When NbO (Pm-3m) is measured, the formation enthalpy is -406 kJ/mol (298 K).
Q: What does PBEsol give for NbO (No. 129)?
A: The formation energy is -1.85 eV per atom.

Task: estimate the PET-OMat-S (machine-learned potential) result for Zn6CTeCl6 (P4/mmm).
Answer: formation energy -0.46 eV per atom

Q: What does PBEsol give for Pb3SiSe (No. 74)?
A: The formation energy is 0.15 eV per atom.

Task: estimate the r2SCAN result for ScBaO6I (No. 149).
Answer: formation energy -2.18 eV per atom

In experiments on CuAu3 (phase not stated), the formation enthalpy is -16.1 kJ/mol (298 K).
Q: What does rMS-RPBEl give for CuAu3 (No. 139)?
A: The formation energy is -0.04 eV per atom.

Q: What does RPA@r2SCAN give for VMnCo6 (P-6m2) (remark: doubtful: it includes the strain energy of another functional's geometry)?
A: The formation energy is 0.04 eV per atom.

Task: estimate the HSE06 result for Al2Ni5U (No. 139) (remark: doubtful: it includes the strain energy of another functional's geometry).
Answer: formation energy -0.50 eV per atom

Q: What does r2SCAN give for Ag2Ba3P4 (No. 12)?
A: The formation energy is -0.84 eV per atom.

Task: estimate the r2SCAN+rVV10 result for Mo2ReSe4Te2 (No. 156).
Answer: formation energy -0.37 eV per atom

Task: estimate the HSE06 result for AgNb3 (No. 223).
Answer: formation energy 0.24 eV per atom

Q: What does PBEsol give for MnGe4 (Fmmm)?
A: The formation energy is 0.02 eV per atom.

Task: estimate the MS-B86bl result for CrTiAs (No. 189) (remark: doubtful: it includes the strain energy of another functional's geometry).
Answer: formation energy -0.60 eV per atom

Q: What does RPA@r2SCAN give for Ga2ZnGeN4 (No. 121) (remark: doubtful: it includes the strain energy of another functional's geometry)?
A: The formation energy is -0.47 eV per atom.

Q: What does GAM give for InScY2Sb4 (No. 119) (remark: doubtful: it includes the strain energy of another functional's geometry)?
A: The formation energy is -0.22 eV per atom.

Q: What does PBEsol give for ordered KGeAs0.5Sb0.25P0.25 (No. 8)?
A: The formation energy is -0.28 eV per atom.

Task: estimate the MACE-MPA-0 (machine-learned potential) result for Pd5Co (No. 12).
Answer: formation energy 0.02 eV per atom

Task: estimate the r2SCAN result for MgSn2HgSe4 (Imma) (Imma order with 46% unlike pairs).
Answer: formation energy -0.56 eV per atom

Task: estimate the PBEsol result for Sn6CoPd (No. 148).
Answer: formation energy -0.10 eV per atom

Q: What does r2SCAN give for In4RhLaSi2 (No. 123)?
A: The formation energy is -0.41 eV per atom.

Task: estimate the PET-OMat-S (machine-learned potential) result for Mn3Fe2Co2 (Cm).
Answer: formation energy 0.07 eV per atom

Task: estimate the LDA result for Ga3Zn3Au2 (No. 155).
Answer: formation energy -0.14 eV per atom

Q: What does PBEsol give for CoY4Te3 (No. 65)?
A: The formation energy is -1.03 eV per atom.

Task: estimate the PBEsol result for CsRb3Rh2Sb4 (Amm2).
Answer: formation energy -0.31 eV per atom

Q: What does PBEsol+SOC give for BiCuS (No. 1) (remark: doubtful: it includes the strain energy of another functional's geometry)?
A: The formation energy is -0.12 eV per atom.